Task: estimate the HISS result for the Ta interstitial in monoclinic hafnium(IV) oxide (total spin moment of 1 μB in the 0 charge state and 0 μB in the -1 charge state) (remark: such values missed their lab check).
Answer: lattice relaxation energy in charge state 0, starting from the relaxed structure of charge state -1 0.66 eV, Huang–Rhys factor S for relaxation in charge state 0 from the geometry of charge state -1 17, effective phonon energy at charge 0, 0/-1 configuration coordinate 28 meV, lattice relaxation energy in charge state -1, starting from the relaxed structure of charge state 0 0.64 eV, Huang–Rhys factor S for relaxation in charge state -1 from the geometry of charge state 0 17 and effective phonon energy at charge -1, 0/-1 configuration coordinate 27 meV